First-principles data

Calculations on Ba2Ag3PdZn4 (space group C222) with r²SCAN yield a bulk modulus of 53 GPa.

With AM05, we obtain for antiperovskite Ba3SnO (space group Pm-3m) a bulk modulus of 41 GPa.

Calculations on scheelite-type ZrGeO4 with rigid-ion Morse (force field) yield a bulk modulus of 247 GPa. In the lab, it shows a bulk modulus of 238 GPa.

Calculations on SrY4Rh5 (space group P4/mmm) with PBEsol yield a bulk modulus of 102 GPa.

Calculations on La3RhNi2Sn3 (space group P-62m, hexagonal) with PBEsol yield a bulk modulus of 96 GPa.

Calculations on Fr2RbLuF6 (space group Fm-3m, cubic) with PBEsol yield a bulk modulus of 32 GPa.

Calculations on Mn3Fe6Si2Ge (space group Immm, orthorhombic) with PET-OMat-S (machine-learned potential) yield a bulk modulus of 260 GPa.

With PBEsol, we obtain for FrLiMgTe2 (space group I-4m2) a bulk modulus of 20 GPa.